rev-vdW-DF2 run on Ru(dmbd)(CO)2 adsorbed on Ru(10-11), dmbd: 2,3-dimethylbutadiene finished: Bader charge on the adsorbate (net) = -1.00 e, adsorption-induced work function shift Δφ for a surface area of 1.59 nm² per adsorbate = -0.65 eV, highest unscaled harmonic adsorbate frequency ω_max = 3113 cm⁻¹
r²SCAN+rVV10 run on CO2 adsorbed on bare Co(0001), coverage 1.19 per nm², intact finished: Bader charge on the adsorbate (net, positive for electron loss) = -0.05 e, ΔWF on adsorption = -0.14 eV, size of the Hirshfeld-partitioned spin moment on the adsorbed species = 0.03 μB
rev-vdW-DF2 run on CH3O adsorbed on tetragonal MoSi2(110) with mixed Mo/Si termination finished: Bader charge on the adsorbate (net) = -0.49 e, adsorption-induced work function shift Δφ for a surface area of 1.25 nm² per adsorbate = -0.17 eV, highest unscaled harmonic adsorbate frequency ω_max = 2968 cm⁻¹
rev-vdW-DF2 run on adsorbed SiBr2N(CH3)2 on the silicon-terminated (210) surface of TiSi (indexed with b < c < a) (remark: some starts fell apart, so it may be short-lived) finished: Bader charge on the adsorbate (net) = -0.70 e, adsorption-induced work function shift Δφ for a surface area of 0.97 nm² per adsorbate = -0.30 eV, highest unscaled harmonic adsorbate frequency ω_max = 3036 cm⁻¹
r²SCAN+rVV10 run on H2 on the fluorinated rutile TiO2(110) surface carrying 5.2 terminal and 5.2 bridging F atoms per nm², molecular adsorption, coverage 0.87 nm⁻² (remark: the surface is metastable, as it has a lower form) finished: Bader charge on the adsorbate (net, positive for electron loss) = 0.01 e, change in vacuum level on adsorption = -0.01 eV
r²SCAN+rVV10 run on trimethyl(pyrrolidino)silane adsorbed on TiN(111), with a full layer of O in the places of the next N, molecular adsorption, coverage 1.08 nm⁻² (remark: an idealized termination; a bond of the surface opens) finished: Bader charge on the adsorbate (net, positive for electron loss) = 0.21 e, ΔWF on adsorption = -2.71 eV
r²SCAN+rVV10 run on BCl3 adsorbed on fluorinated rutile SnO2(110), with 4.7 terminal F and 4.7 bridging F per nm², coverage 0.78 per nm², intact (remark: at best metastable, as a reacted form is lower in r2SCAN+rVV10) finished: Bader charge on the adsorbate (net, positive for electron loss) = 0.04 e, change in vacuum level on adsorption = -0.11 eV
r²SCAN+rVV10 run on SiHMe3 adsorbed on bare α-quartz SiO2(0001), closed by siloxane bridges, molecular adsorption, coverage 0.70 nm⁻² finished: Bader charge on the adsorbate (net, positive for electron loss) = 0.01 e, change in vacuum level on adsorption = 0.17 eV
rev-vdW-DF2 run on adsorbed SiH3SiH2 on the Si-terminated (111) surface of C54-phase TiSi2 at a preadsorbed Si coverage of 8.8 atoms nm⁻², slab area 1.36 × 10⁻¹⁴ cm² per cell finished: Bader charge on the adsorbate (net) = 0.20 e, adsorption-induced work function shift Δφ = -0.26 eV, highest unscaled harmonic adsorbate frequency ω_max = 2163 cm⁻¹
rev-vdW-DF2 run on ring-C5 adsorbed on Mo(321), ring-C5: a ring of bare carbon atoms finished: Bader charge on the adsorbate (net) = -2.51 e, adsorption-induced work function shift Δφ for a surface area of 1.11 nm² per adsorbate = 0.21 eV, highest unscaled harmonic adsorbate frequency ω_max = 953 cm⁻¹
rev-vdW-DF2 run on adsorbed CNH on Si-terminated CoSi2(111) finished: Bader charge on the adsorbate (net) = -0.23 e, adsorption-induced work function shift Δφ for a surface area of 1.12 nm² per adsorbate = -0.58 eV, highest unscaled harmonic adsorbate frequency ω_max = 3585 cm⁻¹
r²SCAN+rVV10 run on otherwise clean buckled-dimer Ge(100)-p(2×2) slab with adsorbed atomic H, at an adsorbate coverage of 0.78 per square nanometre finished: Bader charge on the adsorbate (net, positive for electron loss) = -0.31 e, change in vacuum level on adsorption = -0.01 eV, size of the Hirshfeld-partitioned spin moment on the adsorbed species = 0.00 μB
r²SCAN+rVV10 run on Sn(OMe)4 adsorbed on hydroxylated α-Al2O3(0001), with 15.3 bridging OH per nm², molecular adsorption, coverage 0.73 nm⁻² finished: Bader charge on the adsorbate (net, positive for electron loss) = -0.08 e, change in vacuum level on adsorption = 0.20 eV
rev-vdW-DF2 run on Al(CH3CH(CH2)CH3)3 adsorbed on Al/Ni-terminated NiAl(110) precovered with 12.2 Al per nm², slab area 1.64 × 10⁻¹⁴ cm² per cell finished: Bader charge on the adsorbate (net) = -0.42 e, adsorption-induced work function shift Δφ = -0.28 eV, highest unscaled harmonic adsorbate frequency ω_max = 3002 cm⁻¹
rev-vdW-DF2 run on Mo(HCl)(NH)Cl3 adsorbed on Mo/N-terminated β-Mo2N(001) finished: Bader charge on the adsorbate (net) = -1.24 e, adsorption-induced work function shift Δφ for a surface area of 1.08 nm² per adsorbate = -0.38 eV, highest unscaled harmonic adsorbate frequency ω_max = 3357 cm⁻¹
rev-vdW-DF2 run on ring-C6 adsorbed on Al-terminated γ-TiAl(110), ring-C6: a ring of bare carbon atoms (remark: the surface itself rearranges) finished: Bader charge on the adsorbate (net) = -4.52 e, adsorption-induced work function shift Δφ for a surface area of 1.37 nm² per adsorbate = 0.06 eV, highest unscaled harmonic adsorbate frequency ω_max = 1199 cm⁻¹